First-principles data

- Zr4AuAs [P4/mcc], Ti substituting for Zr, 1 in 16: HSE06 DOS within ~0.4 eV of EF 0.611 states/eV per atom
- Nb2CoAl3 [P6_3/mmc]: r2SCAN mean atomic volume 14.7 Å^3/atom
- Cu2CoSnSe4 [I-42m], V substituting for Sn, 1 in 4: r2SCAN+rVV10 (remark: doubtful: the moment doesn't fit the electron count, so bands are partly filled on this k-mesh) total spin magnetic moment of the cell 1.208 μB, largest local magnetic moment (spin contribution) 2.313 μB
- CsTlF2 [C2/m], (010)-oriented surface, 8.3 Å film: HSE12s E_vac − E_CBM 1.09 eV
- LaPtAlO6 [P312], neutral Pt(i), 27-atom cell: BEEF-vdW DOS within ~0.4 eV of EF 0.473 states/eV per atom
- Ca2Rh3P [R-3m]: SCAN+rVV10 DOS within ~0.4 eV of EF 0.470 states/eV per atom
- CoPd4Al5 [P4/mmm], (101)-oriented surface, 11.6 Å film: PBEsol specific surface energy 2.06 J/m^2
- La3AgO6 [P2/m], Se(O) (next to 4 La), 8.33% Se: mBEEF calculated max. energy gap near EF 2.257 eV, calculated E_gap (HOMO-LUMO) 0.584 eV
- BaAg2HfSe4 [I222], (001)-oriented surface, 12.8 Å film: PET-MAD-S 1.6 (machine-learned potential) specific surface energy 0.28 J/m^2
- LaRuSn3 [I4mm], (100)-oriented surface, 4.7 Å film: HSE06 calculated E_gap 0.00 eV; vs experimental value: bulk LaRuSn3 (Pr3Rh4Sn13 type, Pm-3n): band gap 0 eV (a metal, no gap)
- GdSeO3Cl [Pnma]: r2SCAN net magnetic moment μ 1.17 μB per atom
- PtAg2 [P2/m], (100)-oriented surface, 13.8 Å film: HISS (remark: doubtful) workfunction 4.70 eV
- La2RhSn4 [Amm2], (010) surface, 9.2 Å film: r2SCAN specific surface energy 1.00 J/m^2
- SrBi2HfO6 [R3]: AM05 calculated E_gap 3.09 eV
- LaRhSn2 [Cmcm], (100)-oriented surface, 6.8 Å film: SevenNet-l3i5 (machine-learned potential) specific surface energy 0.76 J/m^2
- Sr2Ag3In6 [P31m]: PBEsol DOS within ~0.4 eV of EF 0.426 states/eV per atom